DFT results

According to DFT-r2SCAN, the bcc Mo(110) / AlAu2-terminated P21/m AuAl(101) junction (listed from the bottom up, matched at 13:3 surface cells, strained by up to 1.7%, each crystal's close-packed rows turned from the last one's by 6°) (remark: an idealized interface; a lower structure may exist) has an areal Bader charge density of the bottom Mo of 1.2 e/nm² and an areal net Bader charge of the upper AuAl of -1.2 e/nm².
According to DFT-r2SCAN, the bcc Mo(110) / about 7 Å of melt-quenched MoO2 / fcc Cu(111) junction (the lowest in energy of 3 small samples, listed from the bottom up, matched at 11:14 surface cells, strained by up to 1.7%, each crystal's close-packed rows turned from the last one's by 4°) (remark: a learned potential made the glass; the film has reacted with the leads) has an areal Bader charge density of the bottom Mo of 9.5 e/nm², a σ_Bader(MoO2) of -10.1 e/nm² and a Q_Bader/A of the upper Cu of 0.6 e/nm².
According to DFT-r2SCAN, the bcc Mo(110) / 4 atomic planes of CsCl-type RuAl(110) / bcc Mo(110) junction (listed from the bottom up, matched at 4:2:4 surface cells, strained by up to 2.8%, close-packed rows parallel) (remark: an idealized interface) has an areal Bader charge density of the bottom Mo of 0.6 e/nm², a σ_Bader(RuAl) of -1.2 e/nm² and a Q_Bader/A of the upper Mo of 0.6 e/nm².
At the DFT-r2SCAN level, the bcc Mo(110) / CsCl-type ScAl(110) junction (listed from the bottom up, matched at 9:4 surface cells, strained by up to 0.4%, each crystal's close-packed rows turned from the last one's by 19°) (remark: an idealized interface) shows an areal Bader charge density of the bottom Mo of -5.1 e/nm² and an areal net Bader charge of the upper ScAl of 5.1 e/nm².